- orthorhombic Hg3Cd3STe5 (space group Pmmm), external pressure of 3 GPa: SevenNet-l3i5 (machine-learned potential) volume 26.4 Å³ per atom
- hexagonal indium niobium carbide (InNbC2) (space group P63mc): PET-OMat-S (machine-learned potential) volume 15.7 Å³ per atom